{"compound": "Mo₃Al₈", "space_group": "C2/m", "system": "0.2 at.% Al-rich, unit cell with β = 101°", "method": "r2SCAN + dilute-defect thermodynamics", "remark": "this method missed its lab check on diffusion in compounds; a lower path may exist", "Q_eff ∥ c (300 °C, Mo antisite-vacancy pair, formation + migration) [eV]": 8.01, "Ea,eff for Mo_i-mediated diffusion along [001] at 300 °C (formation + migration) [eV]": 8.18}